First-principles data

Ta8Fe [No. 139], (1 0 1) slab; r2SCAN meta-GGA; surface energy per unit area: 2.78 J/m^2
In3AsS3 [No. 8], (0 0 1) slab; r2SCAN+rVV10 (remark: perhaps lowered by a distortion); surface energy per unit area: 0.61 J/m^2
MgHgGe2P4 [No. 82], (1 2 1) slab; r2SCAN meta-GGA; surface energy per unit area: 0.75 J/m^2
YZrGa3 [No. 71], (0 0 1) slab; r2SCAN meta-GGA; surface energy per unit area: 0.86 J/m^2
Nb9O21(AsO4) [C2], (110) surface; r2SCAN meta-GGA; surface energy per unit area: 0.90 J/m^2
B2 CsBr, (2 1 1) slab; r2SCAN meta-GGA; surface energy per unit area: 0.17 J/m^2
stannite CuZn2InSe4, (0 0 1) slab; r2SCAN meta-GGA; surface energy per unit area: 0.55 J/m^2
Ca3Au4 [No. 148], (10-10) slab; r2SCAN+rVV10; surface energy per unit area: 0.96 J/m^2
PdSbAs [No. 198], (1 1 1) slab; r2SCAN meta-GGA; surface energy per unit area: 0.96 J/m^2
Hg8Pb3 [P-1], (01-2) surface; r2SCAN meta-GGA; surface energy per unit area: 0.28 J/m^2
Cu2InS3 [No. 9], (0 1 0) slab; r2SCAN meta-GGA; surface energy per unit area: 0.54 J/m^2
Sc6Co5 [No. 71], (0 1 1) slab; r2SCAN meta-GGA; surface energy per unit area: 1.55 J/m^2